r2SCAN+rVV10 gives one HCl molecule in reduced-density amorphous SiO2 (at one cell's limiting aperture, a ring window of 8 Si and 8 O atoms, centered 2.35 Å from the closest atom of the undeformed glass, nearest contact H–O 1.83 Å) (remark: not checked against measurements; the glass is a bond-switching model; the top is approximate, as no saddle converged) a permeation activation energy EP (maximum along the most favorable pathway through the glass, measured from the free gas) of 0.66 eV, a diffusion barrier (highest point on the lowest-barrier path through the glass, relative to the lowest-energy site) of 1.06 eV and a zero-point energy correction to the permeation barrier of 0.07 eV.